Computed values

- a-SiO2 surface with OH coverage of 4.1 nm⁻², etch step (*O)3SiF + MeOH(g) → (*O)2SiF(OCH3) + *OH (MeOH breaking the Si-O back bond), Si center, neighbors before reaction F (1.58 Å), O (1.60 Å), O (1.61 Å) and O (1.63 Å), scission of the 1.63 Å bond, 1.45 nm² cell: RPBE//r²SCAN+rVV10 (remark: not checked against measurements; one patch of a glass that a learned potential made; one site of one small amorphous model; the reference surface relaxed to a lower form; the surface is metastable, as it has a lower form) adsorption energy before reaction (negative if bound) -0.08 eV, reaction energy (from the separated reactants to the product) -0.81 eV
- H-terminated Si(111) (one H per surface Si atom), etch step (*Si)3Si• + SF4(g) → (*Si)3SiF + SF3(g) (the dangling bond taking F from SF4), simulation box with 1.15 nm² in-plane area: r²SCAN+rVV10 Si-F distance at the transition state (a bond that the reaction forms) 2.25 Å, F-S distance at the transition state (a bond that the reaction breaks) 1.86 Å, lower bound on the transition state's imaginary frequency 297 cm-1
- O_i defect in amorphous In-Ga-Zn oxide, cation ratio In:Ga:Zn = 1:1:2, Fermi energy at the conduction band edge, ½O2 reference, site relaxing to an O–O peroxide dimer in the 0 charge state, with Ga at 1.96 Å and Zn at 2.06 Å on one end, Ga at 1.88 Å and Zn at 1.93 Å on the other: DD-PBE0 (remark: a learned potential made the glass; not checked against measurements, and a related check on crystals missed; one site in one model) formation energy (charge 0) 1.09 eV, formation energy (charge -2) -2.55 eV
- the gas-phase reaction AuCl(PEt3) → AuCl + PEt3: CCSD(T)//PBE0-D3(BJ) bond dissociation enthalpy at 298 K 305.2 kJ/mol
- polar orthorhombic (Pca21) ZrO2 with Sr on 3.12% of the cation sites and compensating vacancies on 1.56% of the O sites, (111) film at +1% biaxial strain, one quasi-random Zr31SrO63 cell, single domain, axis 1 the long one and 3 along the polarization as counted from fluorite: r²SCAN+rVV10 clamped-ion piezoelectric constant e33 0.61 C/m², internal-strain part of the piezoelectric constant e33 -2.07 C/m², clamped-ion elastic constant C33 404 GPa
- a-In–Ga–Zn–O with cation ratio In:Ga:Zn = 2:1:1, O atom (bonded to 2 In, 1 Ga and 1 Zn at 1.82 to 2.44 Å), pristine, quenched model 2: LAK on r²SCAN geometries (remark: such values missed their lab check; a learned potential made the glass) quadrupole coupling C_Q of ¹⁷O 4.53 MHz
- an isolated pair of neutral N and Ca atoms, lowest electronic state found, head-on collision, by centre-of-mass energy: scalar-relativistic LDA (remark: not checked against measurements; the basis may hold a barely bound electron too tightly) distance of closest approach (at 300 eV) 0.542 Å
- (111) surface of rhodium carrying 9.1 F per nm² on the terrace, etch step *RhF2 + *F → RhF3(g) (the Rh is an adatom, and takes F from the terrace), periodic surface cell, 0.99 nm² in area: r²SCAN+rVV10 (remark: r2SCAN+rVV10's magnetism here may be an artefact) zero-point correction to the activation barrier 0.00 eV